Computed values

Au1 Mo1 Nb2 (P4/mmm) was studied in r²SCAN, where its mean atomic volume equals 17.2 Å3/atom.
Within r²SCAN, C4 Cr1 Ta2 Y1 (Cmcm) is found to have an average atomic basin volume of yttrium from Bader analysis of 13.3 Å³, an average atomic basin volume of tantalum from Bader analysis of 11.4 Å³, an average atomic basin volume of chromium from Bader analysis of 8.2 Å³ and an average atomic basin volume of carbon from Bader analysis of 13.2 Å³.
Within r²SCAN, Gd1 N7 Ra1 Si4 (P6_3mc) is found to have an average atomic basin volume of radium from Bader analysis of 24.2 Å³, an average atomic basin volume of gadolinium from Bader analysis of 14.2 Å³, an average atomic basin volume of silicon from Bader analysis of 3.5 Å³ and an average atomic basin volume of nitrogen from Bader analysis of 15.6 Å³.
Within r²SCAN, Ca2 Ir3 Ru1 Si4 (P-4m2) is found to have a bare conduction-electron plasma energy Ep of 4.44 eV, a minimum unscreened plasma energy over polarizations of 3.01 eV, a lowest plasmon energy of 19.30 eV, a plasmonic FOM (−Re ε/Im ε) at 633 nm of 0.10, a total solar absorptance of an opaque surface of 41 % and a daylight transmittance of a 10 nm film of 26 %.
Br2 I1 La1 (Cmcm) was studied in r2SCAN+rVV10, where its effective hole mass along the crystallographic c axis equals 0.50 m₀, its mh* along a equals 1.9 m₀ and its effective hole mass parallel to b equals 3.1 m₀.
Within r²SCAN, Ca3 Cd3 O8 Pd1 (R-3m) is found to have an electron density-of-states effective mass of 2.0 m₀, an effective density of states in the conduction band at 300 K of 6.9e+19 cm⁻³, an energy separation to the next conduction band of 0.69 eV, a hole effective mass of 1.5 m₀, a DOS effective mass m*_DOS (holes) of 2.8 m₀ and an effective density of states in the valence band at 300 K of 1.2e+20 cm⁻³.
La5 Mg1 Zn4 (P4/mmm) was studied in r²SCAN, where its CIELAB lightness L* equals 83, its a* value equals -2, its b* value equals 0.00 and its CIE 1976 a,b chroma equals 2.
Within r2SCAN+U, Fe2 O6 Sr3 (R-3c) is found to have an electric field gradient Vzz at Sr of 5.37 ×10²¹ V/m², an EFG asymmetry (Sr) of 0.69, an absolute value of the nuclear quadrupole coupling constant of strontium of 39.6 MHz, a Sr NQR frequency ν_NQR (highest line) of 6.33 MHz, an electric field gradient Vzz at O of 2.70 ×10²¹ V/m² and an EFG asymmetry (O) of 0.83.
F6 Mg1 Sb1 (R-3) was studied in r²SCAN, where its hole effective mass in the ab plane equals 7.1 m₀ and its effective hole mass along the crystallographic c axis equals 4.8 m₀.
Pd1 Ta3 W2 (P4/mmm) was studied in r²SCAN, where its interband part of Im ε(ω) at a photon energy of 0.5 eV equals 68, its interband part of Im ε(ω) at a photon energy of 0.75 eV equals 43, its interband part of Im ε(ω) at a photon energy of 1 eV equals 40, its interband part of Im ε(ω) at a photon energy of 1.25 eV equals 37, its interband part of Im ε(ω) at a photon energy of 1.5 eV equals 36 and its interband part of Im ε(ω) at a photon energy of 2 eV equals 32.
Rb8Au5Br (I-4) was studied in r²SCAN, where its electric field gradient Vzz at Br equals 1.21 ×10²¹ V/m², its EFG asymmetry (Br) equals 0.00, its absolute value of the nuclear quadrupole coupling constant of bromine equals 9.02 MHz and its Br NQR frequency ν_NQR (highest line) equals 4.51 MHz.
Cu3SnBr2F6 (C2/m) was studied in r²SCAN, where its nearest-neighbour Cu–F distance equals 1.95 Å, its nearest-neighbour Sn–F distance equals 1.95 Å and its nearest-neighbour Cu–Br distance equals 2.29 Å.
Mn5 Si1 (P4/mmm) was studied in r²SCAN, where its PDOS(EF) of manganese 3d orbitals per eV per atom of Mn equals 0.53 and its PDOS(EF) of silicon 3p orbitals per eV per atom of Si equals 0.080.
Within r2SCAN+rVV10, Nb1 Te4 Ti1 (P2/m) is found to have a Drude plasma frequency of 3.19 eV, an RMS Fermi velocity of 4.36 ×10⁵ m/s, a bulk resistivity × electron mean free path of 22.0 ×10⁻¹⁶ Ω m², a minimum plasma frequency of 1.03 eV, a maximum plasma frequency of 4.09 eV and a resistivity × MFP along the best axis of 14.2 ×10⁻¹⁶ Ω m².
Within r²SCAN, Cd2 O4 Pt1 (Pbam) is found to have an E_hull of 0.0 meV atom⁻¹, a cohesive energy of 3.80 eV atom⁻¹, a mass density of 9.37 g/cm3 and a formation enthalpy with spin-orbit coupling of -1.070 eV atom⁻¹.
Within r²SCAN, Al1 B1 La2 Pt6 (I4mm) is found to have an absolute value of the nuclear quadrupole coupling constant of aluminum of 4.90 MHz, an Al NQR frequency ν_NQR (highest line) of 1.47 MHz, an electric field gradient Vzz at B of -0.83 ×10²¹ V/m², an EFG asymmetry (B) of 0.00, an absolute value of the nuclear quadrupole coupling constant of boron of 0.816 MHz and a B NQR frequency ν_NQR (highest line) of 0.408 MHz.